First-principles data

| formula | space group | case | theory | remark | result |
|---|---|---|---|---|---|
| YPt₂Si₂ | P4/nmm, no. 129 | relaxed using the r2SCAN functional | r2SCAN meta-GGA | - | (ρ₀λ)_a, constant mean free path 10.2 ×10⁻¹⁶ Ω m²; product of bulk resistivity and electron mean free path for current along c, with constant mean free path 19.7 ×10⁻¹⁶ Ω m²; resistivity × mean free path (constant MFP, based on direction-averaged conductivity) 12.2 ×10⁻¹⁶ Ω m² |
| bare (0001) face of ruthenium | - | reaction AlMe2(OiPr) → AlMe(OiPr)* + Me* (AlMe2(OiPr) = isopropoxodimethylaluminium), surface cell area 1.01 nm² | r2SCAN+rVV10 | not checked against measurements | ΔE_rxn (separated reactants → adsorbed products, surface annealed) -3.15 eV |
| gaseous AuMe2 | - | name: dimethylgold | ωB97X-D3(BJ) | - | center–ligand internuclear distance R(Au–C) 2.078 Å; C–Au–C angle 142 deg |
| Ga single atom on defective free-standing 1H-WS₂ monolayer with one missing W atom | - | - | RPBE on r2SCAN+rVV10 geometries | the same calculation in r2SCAN+rVV10 missed its lab check | E_ads at the most favorable site, referenced to the isolated atom, positive for binding 3.83 eV; lowest-energy-site energy with respect to an adatom on the pristine monolayer -3.53 eV |
| RuH(PF3)4 adsorbed on Ru/Si-terminated CsCl-type RuSi(110) | - | - | optB88-vdW//rev-vdW-DF2 | the same calculation in rev-vdW-DF2 missed its lab check; some starts fell apart, so it may be short-lived | formation energy (reference phases: Ru(s), HF(g), PH₃(g), H₂(g)) -9.19 eV |
| gaseous BH3(AsH3)⁺ | - | doublet, cation of: (arsine)trihydridoboron | ωB97X-D3(BJ) | - | stockholder (Hirshfeld) charge on B 0.08 e; minimum Hirshfeld atomic charge among terminal H atoms on the central B -0.01 e; maximum Hirshfeld charge q of an individual terminal H on the central B atom 0.12 e; Hirshfeld charge on the arsine ligand 0.69 e; spin population (Hirshfeld) of the boron atom 0.52; min. Hirshfeld spin pop. per terminal H on central B 0.02 |
| Co(0001) with 7.1×10¹⁴ Cl/cm² on its terrace | - | etch step *CoCl2 + *Cl → CoCl3(g) (the Co is an adatom, and takes Cl from the terrace), 0.84 nm² supercell | transition-state theory on r2SCAN+rVV10 | not checked against measurements; the products lie above the transition state | log10 of the barrier-crossing rate constant in s⁻¹ from the initial state, 25 °C 11.7; log10 of the barrier-crossing rate constant in s⁻¹ from the initial state, 250 °C 12.0; log10 of the barrier-crossing rate constant in s⁻¹ from the initial state, 600 °C 12.2 |
| gaseous SnH3Cl | - | name: chlorotrihydridotin | ωB97M-V//ωB97X-D3(BJ) | - | ΔE_relax (cation, neutral geometry → cation geometry) -0.42 eV |
| reaction GeCl(g) → Ge(g) + Cl(g) | - | - | CCSD(T)//ωB97X-D3(BJ) | not checked against measurements; an atom's spin-orbit lowering may be too small | D_0 3.97 eV |
| magnesium oxide | - | F_O–N_O center, charge-state-specific ground-state geometry | HSE06 hybrid DFT | the pair may not be bound; the supercell may bias an open shell's anisotropy; not checked against measurements | minimum eigenvalue of the elastic dipole tensor P(q = +2), electron chemical potential at the VBM (positive for a defect that expands the host) 5.2 eV; median eigenvalue of Pij for q = +2 and EF = Ev (positive = lattice expansion) 9.0 eV; largest elastic dipole eigenvalue at charge +2, Fermi energy at the valence-band maximum (positive if the lattice expands) 10.2 eV |
| the gas-phase protolysis TiF4 + HI → TiF3I + HF | - | - | ωB97X-D3(BJ) | - | ΔrS(298 K, 1 bar) 9.2 J/(mol K); ΔZPE of reaction 6.4 kJ/mol |
| free-standing 2H-WSe₂ monolayer with an C interstitial inside the layer | - | - | r2SCAN+rVV10 | - | q at EF = E_VBM + Eg/2 0.00 e |